Computed values

With HSE06-D3(BJ)//r²SCAN+rVV10, we obtain for the etch step (*N)2(*NH)SiF + HCl(g) → (*N)2SiClF···*NH2 (HCl adding across the Si-N back bond (to *NH)) on β-Si₃N₄(0001) slab capped with 6.0 OH/nm² and 6.0 NH/nm² (in-plane cell area of 1.50 nm²) (remark: not checked against measurements; the surface is metastable, as it has a lower form) an energy change on adsorption of the intact reactant (negative if bound) of -0.26 eV and a product energy minus the sum of the isolated reactant energies of 0.83 eV. With hybrid DFT (HSE06), we obtain for an O vacancy in amorphous InGaZnO4 of low density (5.53 g/cm³) (mean over 3 sites with 3 In + 1 Ga around the O site, Fermi level at the conduction band minimum, against ½O2) (remark: a learned potential made the glass; not checked against measurements) a charged-state formation energy (q = +2) of 3.62 eV. With optB88-vdW//rev-vdW-DF2, we obtain for the O-transfer step from adsorbed CH₃O to the Ni(111) surface, CH₃O* → CH₃* + O* (remark: the same calculation in rev-vdW-DF2 missed its lab check) an E_a from the adsorbed reactant of 1.31 eV. With optB88-vdW//rev-vdW-DF2, we obtain for Ta(CH₃C(CH₂)CH₃)(CH₃)₃Cl* → Ta(CH₃)₃Cl* + CH₃C(CH₂)CH₃* on the Al-terminated Al₃Ta(110) surface (remark: the same calculation in rev-vdW-DF2 missed its lab check) an E_a from the adsorbed reactant of 0.29 eV. With PBE0-D3(BJ)//ωB97X-D3(BJ), we obtain for the gas-phase dissociative ionization e⁻ + ZnMe(NCO) → ZnMe + NCO⁺ + 2 e⁻ (remark: not checked against measurements) a thermodynamic energy threshold E_thr at 0 K of 16.25 eV. Calculations on Mo at the Σ5 (001) twist grain boundary in fcc Rh (substituted for the most compressed Rh atom, one solute atom per 0.72 nm² of grain boundary) with DFT (r2SCAN) (remark: this method missed its lab check) yield a segregation energy ΔE_seg from a bulk Rh substitutional site (negative if bound) of 0.05 eV. With DFT (r2SCAN), we obtain for monoclinic (P21/c) HfO₂ with Gd on 12.5% and Ti on 6.25% of cation sites and compensating vacancies on 3.12% of O sites (no applied stress, one SQS realization with cell contents Hf₂₆Gd₄Ti₂O₆₂) (remark: not checked against measurements) an ε_∞ (mean) of 4.54. With r²SCAN+rVV10, we obtain for OH/H₂O-terminated GaN(0001) (3:1, one ligand on every top Ga) after OH-to-Cl exchange at 2.9 sites/nm² (cell area 1.05 nm²) (remark: the polar slab has an unscreened field; the starting surface has a lower form) a ⟨q_Bader⟩, added Cl, CN_Ga = 1 of -0.64 e and an average Cl–Ga distance for added Cl with 1 bonded Ga neighbours of 2.201 Å. Calculations on the SiHF-Si + H₂O₂ reaction (aqueous Si-Si oxidation, Si(100) modeled as an edge of the H-terminated Si10 cage) (stepwise oxidation mechanism, 3 additional explicit waters, etchant concentration 1 mol/L) with ωB97M-V/SMD//B3LYP-D4 (remark: this method missed its lab check; in ωB97M-V/SMD it lies below a neighboring minimum, so is no barrier from that side) yield a ΔG‡(TS1) vs. separated reactants (Si–O formation + H transfer, 25 °C) of 37.2 kJ/mol. With PBEsol on rescaled r²SCAN geometries, we obtain for a freestanding (101̄0) thin film (t = 0.7 nm) of ruthenium metal (P6₃/mmc, hexagonal) (conduction along [12̄10] at 300 K, 6 layers of atoms, each face ending in Ru and cut 0.78 Å above the layer beneath) (remark: not checked against measurements; functionals differ widely on its moments) a Sharvin conductance per unit width of 17.0 G₀/nm, a ballistic conductance per unit cross-sectional area of 1.88 ×10¹⁵ S/m², a per-area ballistic conductance ratio (G/A)/(G/A)_bulk of 1.28 and a CRTA conductivity divided by the bulk value at identical τ of 0.829. Calculations on the reaction MoH2Cp2* → MoH2(cyclo[CCHCHCHCH])(Cp)* + H* on Mo(110) precovered with 11.4 NH per nm² (A = 1.75 nm²) with harmonic transition-state theory on r²SCAN+rVV10//rev-vdW-DF2 (remark: the same calculation in rev-vdW-DF2 missed its lab check on clean surfaces' barriers; the layer rearranges into a higher form than its reference, and a lower one may exist; the barrier may be too low, as DFT didn't follow the whole path; may be too fast, as any rise to the separated fragments isn't counted) yield a log10 of the reactive uptake coefficient at 300 °C, excluding site blocking by the layer of -8.5. With DFT (r2SCAN), we obtain for C at the Si position in quartz (silicon dioxide) (P3₂21, trigonal) (charge 0, C2 symmetry, local vibrational mode: the 6th highest of 6, in a phonon gap) (remark: its lab check passed, but had no case like this; may lie within the host's longitudinal optical band) a mode frequency (harmonic) of 905 1/cm and a harmonic vibrational wavenumber after ¹²C → ¹³C isotopic substitution of the defect's C of 899 1/cm. With hybrid DFT (HSE06), we obtain for an O vacancy with added H and F near the a-HfO₂/a-InGaZn₄O₇ interface (distance from interface 1 into the amorphous InGaZn₄O₇: 0.6 Å) (remark: one site in one model; not checked against measurements) a binding energy (positive if bound) relative to a free H atom and a free F atom (charge +1 before and after) of 5.87 eV and a binding energy (positive if bound) relative to a free H atom and a free F atom (charge 0 before and after) of 7.56 eV. With DFT (r2SCAN), we obtain for an In atom (with a share of the trapped electrons; neighbours O at 2.11, 2.16, 2.25, 2.34 and 2.62 Å; nearest metal In at 2.98 Å; 2.4 Å from the defect) at an O vacancy (charge 0; the missing O was bonded to 4 In; nearest metals In at 2.0 Å, In at 2.1 Å, In at 2.3 Å, In at 2.4 Å and In at 3.5 Å) in amorphous In-Zn-O with In:Zn = 5:1 (remark: a learned potential made the glass; it may ionize in a larger cell) a n_s(defect) − n_s(no defect) within the same atom's sphere of 0.06. With scalar-relativistic r²SCAN, we obtain for an isolated pair of neutral P and Tc atoms (lowest electronic state found, spin-unrestricted) a difference between the numbers of majority- and minority-spin electrons at 0.5 Å of 0.00, a difference between the numbers of majority- and minority-spin electrons at 0.6 Å of 2, a difference between the numbers of majority- and minority-spin electrons at 0.7 Å of 2, a difference between the numbers of majority- and minority-spin electrons at 0.8 Å of 2, a difference between the numbers of majority- and minority-spin electrons at 0.9 Å of 2 and a difference between the numbers of majority- and minority-spin electrons at 1 Å of 0.00. Calculations on a surface Hf atom (bonded to 3 O and 4 F, and to S of the adsorbate; 2.1 Å below the adsorbate-free surface's top heavy atom) beside intact adsorbed EtSH on F-terminated m-HfO₂(1̄11) (18.3 F nm⁻²) (adsorption density 0.76 nm⁻²) with r²SCAN on r²SCAN+rVV10 geometries (remark: the surface is metastable, as it has a lower form; a bond of the surface opens) yield a Bader effective charge of hafnium in the ground state of 2.68 e and a Hf Bader charge (core-hole state, incl. hole charge) of 2.79 e. Calculations on tetragonal (P42/nmc) ZrO2 with Al on 6.25% of the cation sites and compensating vacancies on 1.56% of the O sites (clamped to the polar phase's (001) plane at -1% biaxial strain, in its own lowest orientation, one quasi-random Zr30Al2O63 cell) with DFT-LDA (remark: not checked against measurements) yield a shortest cell edge in the pseudocubic setting of 4.950 Å, a length of the middle pseudocubic axis of 5.031 Å and a longest pseudocubic lattice constant of 5.138 Å. Calculations on a full inhibitor layer of tris(dimethylamino)(methyl)silane (bound by SiMe(NMe2)3 → SiC5H15N2* + C2H6N*) on clean W(110) (1.48 nm² surface unit cell, packing density 1.3 molecules/nm²) with r²SCAN+rVV10 yield a maximum opening diameter after the weakest-bound molecule is lost of 6.8 Å, a θ_vdW of 0.91, a diameter of the largest pinhole in the layer of 1.6 Å and a mean z_top of the molecules above the surface of 4.7 Å. Calculations on the reaction AlH2(iPr-amd)* → AlH2* + iPr-amd* on Al-terminated θ-CuAl2(001) (iPr-amd: N,N'-diisopropylacetamidinate) with optB88-vdW//rev-vdW-DF2 (remark: the same calculation in rev-vdW-DF2 missed its lab check; the barrier may be too low, as DFT didn't follow the whole path; DFT didn't follow the whole path) yield an E_a from the adsorbed reactant of 0.80 eV and a transition-state energy referenced to the vapour-phase reactant of -1.10 eV. With HSE06-D3(BJ)//r²SCAN+rVV10 with a ωB97M-V cluster correction, we obtain for the etch step (*C)3SiH + HCl(g) → (*C)3SiCl + H2(g) (HCl replacing H) on 4H-SiC(0001), with one H on each top Si atom (0.98 nm² cell) (remark: not checked against measurements; on the hexagonally stacked one of this polytype's two terraces) an energy change on adsorption of the intact reactant (negative if bound) of -0.13 eV, a ΔE (separated reactants → separated products) of -0.98 eV, a reaction energy before product desorption (relative to isolated reactants) of -1.03 eV and a desorption energy E_des of the volatile product of 0.05 eV. With PBEsol on r²SCAN+rVV10 geometries, we obtain for a free-standing (011) film of 8 cation layers cut from polar orthorhombic (Pca21) Hf0.5Zr0.5O2 (polar axis c, Hf and Zr in alternate planes, with 1 × (O replaced by N on the positive face and H⁺ added on the negative face) per 37 Å² cell) (remark: not checked against measurements; rough, as the bare film leaves this phase) a per-pair energy of placing charges on the bare film's surfaces by reaction with NH₃ and elimination of H₂O (negative means energetically favourable) of 2.132 eV. Calculations on Si2H6 adsorbed on Ru/Si-terminated CsCl-type RuSi(110) with detailed balance with unit sticking on r²SCAN+rVV10//rev-vdW-DF2 (remark: the same calculation in rev-vdW-DF2 missed its lab check on binding energies; an adsorbate has partly split) yield a log10 of the desorption rate constant in s⁻¹ at 200 °C of -15.3, a log10 of the desorption rate constant in s⁻¹ at 300 °C of -9.6 and a log10 of the desorption rate constant in s⁻¹ at 400 °C of -5.6. With HSE06//r²SCAN+rVV10, we obtain for Si(111), H-capped at every top Si atom, with F in place of 5.2 H per nm² (cell area 1.15 nm²) (remark: r2SCAN+rVV10 missed its lab check on level shifts) a valence band maximum of the slab's upper half relative to vacuum of -6.42 eV and a lowest unoccupied state in the upper half of the slab, referenced to the vacuum level of -4.77 eV. With ωB97X-V, we obtain for a ligand-exchange intermediate for NiCl₂(g) + Al(CH₃)₃(g) → Ni(CH₃)Cl(g) + Al(CH₃)₂Cl(g) (triplet electronic state, with both the bonds the reaction breaks and those it forms) a bond length d_Ni–Al of the additional bond between the two reacting species of 2.34 Å, a Ni-Al Mayer bond order (extra bond between the reactants) of 0.29, a bond length d_Ni–C of the additional bond between the two reacting species of 2.23 Å, a Ni-C Mayer bond order (extra bond between the reactants) of 0.46, a Hirshfeld fragment charge (first reactant) of -0.15 e and a net spin population (α − β) on the first reactant moiety of 1.80.